{"compound": "amorphous InGaZnO4 (cooled at 3 K/ps)", "system": "metal atom (of those within 4 Å) whose 1s level changes most at interstitial H (charge +1)", "method": "r2SCAN ΔSCF", "remark": "not checked against measurements; a learned potential made the glass; without the cell's charged background, about 0.2 eV higher per unit of positive charge; most sites include a lasting rearrangement of the glass", "Zn 2p binding energy minus its mean value in the defect-free film (averaged over 6 Zn sites) [eV]": 0.18, "lowest Zn 2p binding energy shift among 6 Zn sites with respect to the Zn average in the defect-free film [eV]": -0.19, "highest Zn 2p core-level shift among 6 Zn sites, relative to the mean Zn 2p binding energy of the defect-free film [eV]": 0.70}